Calculated properties

[DFT (r2SCAN)] CrB-type ThRu: magnetic moment = 0.00 μB per atom
[r2SCAN+U] copper metaborate CuB2O4 (remark: the magnetic order is undecided): magnetic moment = 0.10 μB per atom
[r2SCAN+rVV10] trigonal ordered CdTe0.8Se0.2 [P3m1, trigonal]: magnetic moment = 0.00 μB per atom
[DFT (r2SCAN)] orthorhombic YSc4O [Cmcm, orthorhombic]: magnetic moment = 0.00 μB per atom